Simulation summary

We ran r2SCAN meta-GGA on La3Cu2Zn2Si4 (Immm) and found that its colour parameter L* is 76, its colour parameter a* is -1, its b* value is 0.00 and its chroma (C*_ab) is 1.

We ran r2SCAN+U on LiFeP2O7 (#4) and found that its magnetic moment is 0.00 μ_B/atom.

When YbGa2Se4 (#66) is calculated with r2SCAN+rVV10, the shear modulus G is 24.7 GPa, the elastic modulus (E) is 62.2 GPa, the negative ratio of transverse to axial strain is 0.26, the volumetric mass density is 6.10 g/cc, the bulk modulus under hydrostatic loading is 41.4 GPa and the universal elastic anisotropy index is 0.84.

We ran r2SCAN meta-GGA on La2MgAlN (#123) and found that its calculated band gap E_g is 0.00 eV.

We ran r2SCAN+U+rVV10 on HgFe2Cl6 (#14) and found that its calculated direct gap E_g^dir is 2.01 eV and its calculated band gap in the presence of spin-orbit coupling is 1.52 eV.

When ScZn3 (#62) is calculated with r2SCAN meta-GGA, the colour parameter L* is 81, the colour parameter a* is -2, the b* value is 6 and the chroma (C*_ab) is 6.

When AlP3 (R-3m) is calculated with r2SCAN meta-GGA, the ⟨V_Bader⟩(Al) is 6.8 Å^3 and the ⟨V_Bader⟩(P) is 20.6 Å^3.

When AcAmN2 (#166) is calculated with r2SCAN meta-GGA, the wavelength of the reflectance dip is 660 nm and the reflectivity at the dip wavelength is 27 %.